First-principles data

At the transition-state theory with Eckart tunneling on ωB97M-V//ωB97X-D3(BJ) level, the addition reaction MoOCl4 + H2 → MoH(OH)Cl4 in the gas phase (remark: not checked against measurements; may be far slower at low pressure) shows a log10 of the rate constant in cm³ molecule⁻¹ s⁻¹ (100 °C, high-pressure limit) of -40.7, a log10 of the rate constant in cm³ molecule⁻¹ s⁻¹ (200 °C, high-pressure limit) of -35.1, a log10 of the rate constant in cm³ molecule⁻¹ s⁻¹ (300 °C, high-pressure limit) of -31.2 and a log10 of the rate constant in cm³ molecule⁻¹ s⁻¹ (400 °C, high-pressure limit) of -28.3.
According to transition-state theory with Eckart tunneling on CCSD(T)//ωB97X-D3(BJ), the gas-phase protolysis SiCl4 + CH3OH → SiCl3OCH3 + HCl (remark: the same calculation in ωB97M-V missed its lab check on rates) has a log10 of the rate constant in cm³ molecule⁻¹ s⁻¹ (100 °C, high-pressure limit) of -24.4, a log10 of the rate constant in cm³ molecule⁻¹ s⁻¹ (200 °C, high-pressure limit) of -22.2, a log10 of the rate constant in cm³ molecule⁻¹ s⁻¹ (300 °C, high-pressure limit) of -20.7 and a log10 of the rate constant in cm³ molecule⁻¹ s⁻¹ (400 °C, high-pressure limit) of -19.7.